tetragonal Mg<sub>5</sub>Ag<sub>4</sub>Sn (space group P4/mmm, no. 123) / r²SCAN / electronic density of states at the Fermi level N(E<sub>F</sub>): 0.27 per eV per atom